Y2O3 glass, substitutional tungsten impurity at the yttrium site (WY)
functional: HSE
remark: this method missed its lab check; a learned potential made the glass
standard deviation over sites of the vertical charge transition level above the VBM, charge -1 to 0: 0.37 eV